compound & symmetry & case & method & remark & result \\
\hline
ordered In₀.₇₅Al₀.₂₅As & P-43m & interstitial Mo, ordered phase of the alloy & DD-RSH-CAM & a lower state may be missing; spin-orbit coupling matters here, and is left out; less sure for a partly filled d or f shell; a charge may not be stable; this method missed its lab check & E(2+/3+) - E_VBM 0.24 eV; E_CBM - E(2+/3+) 0.91 eV; E(+/2+) - E_VBM 0.37 eV; E_CBM - E(+/2+) 0.79 eV \\
gaseous InMe2(CF3) & - & name: dimethyl(trifluoromethyl)indium & ωB97X-D3(BJ) & - & smallest indium–carbon internuclear separation (central atom to ligand) 2.132 Å; center-to-ligand d_max(In–C) 2.226 Å; smallest C–In–C bond angle 114 °; ∠(C–In–C)_max 133 ° \\
wurtzite GaN with Gd on 16.7% of the cation sites & - & (0001) film at +1% biaxial strain, one quasi-random Ga40Gd8N48 cell & LDA & the same calculation in r2SCAN+rVV10 missed its lab check & ion-clamped dielectric constant perpendicular to c 6.33; ε∞,∥ 6.37 \\
zinc-blende BP & F-43m & interstitial As, charge -1, no free-carrier scattering & r2SCAN + T-matrix and Boltzmann transport & this method missed its lab check on dopants that give free carriers & phonon thermal conductivity at 300 K and a defect density of 1 × 10¹⁷ cm⁻³ 466 W m⁻¹ K⁻¹; κL at 300 K with 1 × 10¹⁸ defects/cm³ 423 W m⁻¹ K⁻¹; κL at 300 K with 1 × 10¹⁹ defects/cm³ 289 W m⁻¹ K⁻¹; lattice thermal conductivity (LTC) with 1 × 10^20 defects/cm^3 at T = 300 K 128 W m⁻¹ K⁻¹ \\
reaction CNH₂(a) → CNH(a) + H(a) on IrSi(011), Si termination, b < a < c axis convention & - & - & rev-vdW-DF2 & this method missed its lab check & reaction barrier measured from the adsorbed reactant 1.11 eV \\
an isolated pair of neutral Be and W atoms & - & lowest electronic state found, the interaction energy over the bare nuclei's repulsion & scalar-relativistic r2SCAN & not checked against measurements & Coulomb screening function at an internuclear distance of 0.15 Å 0.308; Coulomb screening function at an internuclear distance of 0.2 Å 0.226; Coulomb screening function at an internuclear distance of 0.25 Å 0.171; Coulomb screening function at an internuclear distance of 0.3 Å 0.134; Coulomb screening function at an internuclear distance of 0.35 Å 0.107; Coulomb screening function at an internuclear distance of 0.4 Å 0.0853 \\
alpha-Ga2O3 & R-3c & Mg on Ga's site, charge -1, no free-carrier scattering, 1e20 defects/cm³, averaged over directions & PBEsol (partly with r2SCAN force constants) + T-matrix and Boltzmann transport & the same calculation in r2SCAN missed its lab check on dopants that give free carriers; the defect's scattering is probably a little low & phonon thermal conductivity at 200 K 24.9 W m⁻¹ K⁻¹; phonon thermal conductivity at 400 K 10.6 W m⁻¹ K⁻¹; phonon thermal conductivity at 600 K 6.95 W m⁻¹ K⁻¹ \\
hydroxylated m-ZrO₂(-111), bridging OH coverage 4.5 nm⁻² & - & tetrakis(dimethylamido)hafnium adsorbed on a full inhibitor layer of (dimethylamino)trimethylsilane (bound by SiMe3(NMe2) + H* → SiC3H9* + C2H7N; 3.0 per nm²), 1.33 nm² supercell, gas pressure 10 Pa & transition-state theory on optB88-vdW//r2SCAN+rVV10 & not checked against measurements; with estimated vibrations & log10(θ) at adsorption-desorption equilibrium for the intact molecule, 250 °C, reactions ignored -7.3 \\
amorphous oxide of In and Zn in the atomic ratio 1:3 & - & Zn atom (bonded to 3 O; to 4 O without the defect; 2.39 Å from the defect) at an O vacancy holding one H (charge +1; as H on metal; the missing O was bonded to 4 Zn; nearest metals Zn at 1.7 Å, Zn at 2.0 Å, Zn at 2.4 Å, Zn at 2.6 Å and Zn at 3.4 Å) & HSE06 on r2SCAN geometries & such values missed their lab check; a learned potential made the glass; includes a lasting rearrangement of the glass & ⁶⁷Zn quadrupolar coupling constant C_Q 50.5 MHz \\
tantalum nitride (TaN) & P-6m2 & B interstitial migration, B on the N site with that atom kicked out in the ground state, along the fastest diffusion direction, in the (001) plane & PBEsol + harmonic transition-state theory on rescaled r2SCAN geometries and vibrations & not checked against measurements; the path seems to pass a lower site, so the real barrier is higher; most of the impurity would be trapped at vacancies, so a measured diffusivity would be lower; reaching this path from the most stable site may cost more & log10 diffusivity (m²/s, T = 100 °C) -14.7; log10 diffusivity (m²/s, T = 400 °C) -10.8; log10 diffusivity (m²/s, T = 800 °C) -9.0; Arrhenius activation energy Ea of diffusion at 400 °C 0.64 eV; common logarithm of the diffusion frequency factor D₀ in m²/s at 400 °C -6.0 \\
4H-silicon carbide & - & complex of substitutional P on the Si site and a C vacancy, 4H host, 0 charge state, spin-1/2 center at quasi-cubic C and Si sites, symmetry close to Cs & r2SCAN on HSE06 geometries & - & net unpaired spin on all carbon atoms combined 0.29 electrons; net unpaired spin on all phosphorus atoms combined 0.03 electrons; net unpaired spin on all silicon atoms combined 0.68 electrons \\
the aqueous cleavage of the Si-N bond of Si(NHSiH3)2F-NHSiH3 (a cluster model of silicon nitride) by HF2⁻ with NH4⁺ & - & 3 further explicit waters, etchant at 1 mol/L, its parts already together, associative path & ωB97M-V/SMD//B3LYP-D4 & this method missed its lab check & electronic energy change on forming the reactant complex from the isolated reactants -26.6 kJ/mol; Eel(TS1, Si-F formation) − Eel(separated reactants) -17.5 kJ/mol; electronic energy change from the separated reactants to the first intermediate (adduct) -55.8 kJ/mol; electronic energy of TS2 (2 H transfers) relative to the separated reactants -38.0 kJ/mol; ΔEel(separated reactants → adduct IM2) -80.3 kJ/mol; TS3 electronic energy (Si-N bond breaks, vs. free reactants) -52.3 kJ/mol \\
the aqueous half-reaction [Pt(OH)2(H2O)4]²⁺ + 2 H⁺ + 2 e⁻ ⇌ [Pt(H2O)4]²⁺ + 2 H2O & - & - & r2SCAN-D4/SMD//B3LYP-D4 with 12 explicit outer waters & the method's mean absolute error on like measurements is 0.30 V & standard-state reduction potential referenced to SHE 0.72 V \\
Σ59 (553)[1-10] symmetric tilt grain boundary in diamond-cubic Si & - & - & r2SCAN & not checked against measurements; may depend on the cell's size & work of separation from the relaxed surface energies of the pristine crystal 2.91 J/m^2 \\
gaseous TaO(NH2) & - & name: amidooxotantalum & PBE0-D3(BJ)//ωB97X-D3(BJ) & - & Eel(S = 1) − Eel(S = 0) 0.26 eV \\
scandium interstitial in amorphous Si₃N₄ & - & in the 0 charge state, mean over the most stable site of each cell & r2SCAN & not checked against measurements; a learned potential made the glass; the guest binds to a flaw of the glass in some cells; charge or spin leaves the guest in some cells; the glass settled further in some cells & solution energy with bulk scandium as the reference state -1.42 eV; solution energy relative to a free scandium atom -5.43 eV \\
Al(CH₃)₂ClF(ads) → Al(CH₃)ClF(ads) + CH₃(ads) on Al₃Ta(110) with Al termination & - & - & optB88-vdW//rev-vdW-DF2 & this method puts whole depositions too far uphill & ΔE_rxn (species adsorbed separately) -0.12 eV \\
free-standing Hf₀.₅Zr₀.₅O₂ slab (parent phase: tetragonal P42/nmc, orientation: (101), cation layers: 6) & - & indexed on a 3.6 × 3.6 × 5.2 Å cell, Hf and Zr in alternate planes, bare, doped with 1 La for Hf and 1 interstitial H per 45 Å² cell, dopants in the second cation layer & one-shot HSE06 on r2SCAN+rVV10 orbitals and geometries & the same calculation in r2SCAN+rVV10 missed its lab check; the doped film is only metastable; the doped film is only metastable with the dopants in the middle & energy of segregation from the slab's innermost layers (negative when energetically favourable) -0.410 eV per La \\
low-density non-crystalline InGaZnO₄ (mass density 5.24 g/cm³) & - & Zn atom (bonded to 4 O; 3.24 Å from the defect) at an O vacancy holding one H (charge +1; as H on metal; the missing O was bonded to 1 In, 1 Ga and 1 Zn; nearest metals Ga at 1.5 Å, Zn at 2.4 Å, In at 3.3 Å, Zn at 3.4 Å and Zn at 3.4 Å) & r2SCAN & such values missed their lab check; a learned potential made the glass & ⁶⁷Zn quadrupolar coupling constant C_Q 28.1 MHz; asymmetry ηQ of the quadrupole coupling tensor 0.40 \\
amorphous SiO2 with 4.1 OH per nm² & - & reaction [C2H2N3]* + Ru(tmm)(CO)3 → [C2H2N3]Ru(tmm)(CO)2* + CO (Ru(tmm)(CO)3 = tricarbonyl(trimethylenemethane)ruthenium) at a full inhibitor layer of 1,2,4-triazole (bound by triazole + OH* → C2H2N3* + H2O; 3.4 per nm²), less one molecule per cell,, 1.45 nm² cell & optB88-vdW//r2SCAN+rVV10 & not checked against measurements; one patch of a glass that a learned potential made; the slab has a lower form & energy of the adsorbed products relative to the separated reactants 0.15 eV; overall reaction energy, separated reactants to separated products 0.42 eV \\
gaseous Ge(dmamp) & - & name: (1-dimethylamino-2-methyl-2-propoxo)germanium & binary-encounter-Bethe (BEB) theory on Hartree-Fock orbitals with an ωB97M-V threshold & not checked against measurements & electron-impact ionization rate constant (Maxwellian EEDF, Te = 2 eV) 2.7e-15 m³/s; electron-impact ionization rate constant (Maxwellian EEDF, Te = 3 eV) 1e-14 m³/s; electron-impact ionization rate constant (Maxwellian EEDF, Te = 5 eV) 4.1e-14 m³/s; electron-impact ionization rate constant (Maxwellian EEDF, Te = 10 eV) 1.7e-13 m³/s \\
(0001) surface of β-Si₃N₄ bearing 6.0 NH₂ and 6.0 NH per square nanometer & - & band of the symmetric C-H stretch of CH3 bonded to C (mixed with the antisymmetric C-H stretch of CH3 bonded to O; 2 modes per cell) at the reacting site after the step N-H* + Hf(MeCp)2Me(OMe) → N-Hf(MeCp)2(OMe)* + CH4, computational cell 1.5 nm² in area & PBEsol & not checked against measurements; the product may have lower forms & IR band intensity per simulation cell (electric field along the surface normal) 20 km/mol \\
the Σ87 (11 -7 2)[11-2] symmetric tilt grain boundary in bcc W & - & - & RPBE & not checked against measurements & W_sep 4.26 J/m^2 \\
gallium interstitial in amorphous Al₂O₃ & - & q = +2, midgap Fermi level, mean over the most stable site in each supercell & r2SCAN+rVV10 on r2SCAN geometries & not checked against measurements; a learned potential made the glass & solution energy with bulk gallium as the reference state 1.43 eV; solution energy relative to a free gallium atom -1.60 eV \\